Simulation summary

Compound; Space group; Functional; Magnetic moment [Bohr magnetons per atom]
orthorhombic HgZn2Se3; #44; r2SCAN; 0.0